HISS+SOC run on Mg5ZnTe6 [P-31m], -1% uniaxial deformation along [0001] finished: calculated smallest direct gap = 0.486 eV, strain energy E_s = 0.725 meV per atom, uniaxial tensile stress (negative in compression) = -0.903 GPa